With HSE06 on r²SCAN geometries, we obtain for an In atom (bonded to 6 O; 3.85 Å from the defect) at an O vacancy holding one H (charge -1; as H on metal; the missing O was bonded to 1 In and 3 Zn; nearest metals In at 1.6 Å, In at 1.8 Å, Zn at 2.0 Å, Zn at 3.6 Å and In at 3.9 Å) in amorphous InGaZnO4 generated with a cooling rate of 270 K/ps (remark: such values missed their lab check, which had only other elements; a learned potential made the glass; metals trap two of the electrons, and in HSE06 such forms are almost never as stable as charge +1; includes a lasting rearrangement of the glass) a ¹¹⁵In C_Q of 172 MHz.